First-principles data

Crystal; Case; Theory; Remark; Result
ligand-exchange pathway from Co(CH₂CHCH₂)(CO)₃ + SiCl₄ to CoCl(CO)₃ + SiCl₃CH₂CHCH₂ in the gas phase; -; ωB97X-D3(BJ) (ωB97X-V for some structures); -; "entropy change at 298 K and 1 bar from the separated reactants to the singlet activated complex of step 2 of 2 -163.3 J/(mol K); ZPE(TS) − ΣZPE(separated reactants) for step 2 of 2 on the singlet path -3.8 kJ/mol"
near-surface diffusion of atomic H into the Mo(111) slab; at 15.5 H nm⁻² (8 in the cell), for the most weakly bound adatom with the others left on the surface: lowest-energy surface site → lowest-energy site down to 2.15 Å, tunneling ignored; r²SCAN+rVV10 + harmonic transition-state theory on rescaled rev-vdW-DF2 geometries and vibrations; "not checked against measurements; a lower route may have been missed; rough, as the saddle is mainly a motion of other atoms"; "log10 k (k in s⁻¹) at 200 °C 2.7; log10 k (k in s⁻¹) at 300 °C 4.5; log10 k (k in s⁻¹) at 400 °C 5.8"